Compound & Space group & System & expt. & Method & Calculated band gap [eV] \\
\hline
Sr3Ti2ZrO9 & P-3m1 & -2.4% biaxial strain in the (0001) plane & - & HSE06 hybrid DFT & 3.70 \\
Au$_{2}$AsPO$_{8}$ & C2, #5 & +3.6% strain along [010], no Poisson relaxation & - & DD-RSH-CAM & 5.35 \\
InAuPd$_{4}$ & P$\bar{1}$, #2 & - & - & optB88-vdW & 0.00 \\
Ag$_{2}$CuScY$_{2}$O$_{6}$ & C2, #5 & - & - & B1WC & 3.56 \\
AlIrMo$_{4}$Nb$_{2}$ & Pm, #6 & - & - & TPSS & 0.00 \\
MnVRb$_{2}$F$_{6}$ & Fm$\bar{3}$m, #225 & - & - & PBEsol+SOC & 1.20 \\
B1 InN & - & - & InN (P63mc): band gap 0.69 eV & HSE06 hybrid DFT & 1.05 \\
Ba2Ag2In & Immm & - & - & r2SCAN meta-GGA & 0.00 \\